Computed values

| crystal | space group | case | method | remark | result |
|---|---|---|---|---|---|
| trigonal HfTiSi₂C₄ | P3m1, trigonal | - | r2SCAN | - | directionally averaged hole effective mass (harmonic mean) 1.363 m₀; median photon energy hν for optical transitions 4.242 eV |
| CTe14 | R-3m | - | r2SCAN+D3(BJ) | - | directionally averaged hole effective mass (harmonic mean) 0.863 m₀; median photon energy hν for optical transitions 2.458 eV |
| Cu2GaScS4 | I-4 | - | PBEsol | doubtful | directionally averaged hole effective mass (harmonic mean) 2.629 m₀ |
| monoclinic C₆H₁₄O₅ | C2, monoclinic | at a pressure of 4.5 GPa | rVV10 | doubtful | directionally averaged hole effective mass (harmonic mean) 2.107 m₀ |
| orthorhombic Sn₂ZnSSe₂ | Cmc2₁, orthorhombic | - | PBEsol | doubtful | directionally averaged hole effective mass (harmonic mean) 0.283 m₀ |
| monoclinic C₆FI₂N₃O₆ | C2, monoclinic | at a pressure of 0.5 GPa | r2SCAN+D3(BJ) | - | directionally averaged hole effective mass (harmonic mean) 4.512 m₀ |
| trigonal MoCl₆ | P3̄1m, trigonal | at a pressure of 1 GPa | TASK | - | directionally averaged hole effective mass (harmonic mean) 2.054 m₀ |
| SnPt2Se6 | C2/m | -0.5% uniaxial strain along [010] | LDA | - | directionally averaged hole effective mass (harmonic mean) 0.418 m₀ |
| monoclinic Sr₂CaB₂Se₆ | C2/m, monoclinic | - | GLLB-SC | - | directionally averaged hole effective mass (harmonic mean) 0.685 m₀ |
| rhombohedral Cs₄CdIn₂Cl₁₂ | R3̄m, rhombohedral | - | PBEsol | doubtful | directionally averaged hole effective mass (harmonic mean) 1.616 m₀ |
| orthorhombic CH₄N₂Se | P2₁2₁2, orthorhombic | - | vdW-DF-cx | doubtful | directionally averaged hole effective mass (harmonic mean) 1.514 m₀ |
| corundum-type Mg₄Ta₂O₉ | P3̄c1, trigonal | biaxial ε∥ = +1%, (112̄0) plane | PBEsol | doubtful | directionally averaged hole effective mass (harmonic mean) 1.247 m₀ |
| monoclinic Fr₃YLu₂S₆ | C2/m, monoclinic | at a pressure of 4 GPa | r2SCAN | - | directionally averaged hole effective mass (harmonic mean) 0.544 m₀ |
| rhombohedral SrPbF₆ | R3̄, rhombohedral | with the lattice vectors of BaPbF₆ | r2SCAN | doubtful | directionally averaged hole effective mass (harmonic mean) 8.786 m₀ |
| orthorhombic MgHgZnTe₃ | Imm2, orthorhombic | applied [010]–[001] shear of +3.6% | TPSS | - | directionally averaged hole effective mass (harmonic mean) 0.214 m₀ |
| monoclinic C₁₆H₂₈CuN₂O₂ | C2/c, monoclinic | (100) biaxial strain, ε∥ = -2.25%, ε⊥ = 0 | r2SCAN+D4 | doubtful | directionally averaged hole effective mass (harmonic mean) 5.689 m₀ |
| trigonal Hf₃Zr₂SSe₉ | P3m1, trigonal | - | r2SCAN+D3(BJ) | - | directionally averaged hole effective mass (harmonic mean) 0.293 m₀ |
| rhombohedral Sc₃GaAl₃N₇ | R3m, rhombohedral | - | PBEsol | - | directionally averaged hole effective mass (harmonic mean) 0.640 m₀ |
| monoclinic Sc₂Bi₂Sb₂S₉ | Cm, monoclinic | - | optB88-vdW | - | directionally averaged hole effective mass (harmonic mean) 0.512 m₀ |
| trigonal MgBeCd₂Te₄ | P3m1, trigonal | - | PBEsol+D3(BJ) | - | directionally averaged hole effective mass (harmonic mean) 0.287 m₀ |
| triclinic C₁₆H₃₀Si₂ | P1̄, triclinic | at a pressure of 2 GPa | sX-LDA | doubtful | directionally averaged hole effective mass (harmonic mean) 2.812 m₀ |
| cubic YOH | F-43m | - | vdW-DF3-opt1 | - | directionally averaged hole effective mass (harmonic mean) 1.743 m₀ |
| tetragonal Sr₂SnO₄ | P4₂/ncm, tetragonal | biaxial ε∥ = +1.2%, (001) plane | r2SCAN | doubtful | directionally averaged hole effective mass (harmonic mean) 2.115 m₀ |
| trigonal CsCdCoH₆ | P312, trigonal | - | PBEsol | doubtful | directionally averaged hole effective mass (harmonic mean) 8.264 m₀ |
| C18H14O2S2 | P-1 | - | r2SCAN+rVV10 | - | directionally averaged hole effective mass (harmonic mean) 1.513 m₀ |
| orthorhombic PbZrO₃ | - | - | r2SCAN | doubtful | directionally averaged hole effective mass (harmonic mean) 0.721 m₀ |
| monoclinic TiPt₂S₂Se₄ | Cm, monoclinic | - | r2SCAN+rVV10 | - | directionally averaged hole effective mass (harmonic mean) 0.651 m₀ |
| MgCd2HgSe4 | P3m1 | - | PBEsol+D3 | - | directionally averaged hole effective mass (harmonic mean) 0.176 m₀ |
| Ga2F3 | C2/m | - | PBEsol | doubtful | directionally averaged hole effective mass (harmonic mean) 2.132 m₀ |
| monoclinic MgCd₂Zn₃Te₆ | Cm, monoclinic | - | PBEsol | - | directionally averaged hole effective mass (harmonic mean) 0.205 m₀ |
| SiGe7 | P-4m2 | at 1.5 GPa | PBEsol | doubtful: the gap is so narrow that the bands may be inverted | directionally averaged hole effective mass (harmonic mean) 0.065 m₀ |
| MgHCl | P63/mmc | +1.5% biaxial strain in the (11-20) plane | PBEsol | - | directionally averaged hole effective mass (harmonic mean) 0.781 m₀; elastic strain energy 1.050 meV per atom; average in-plane normal stress (+ tensile, − compressive) 0.751 GPa |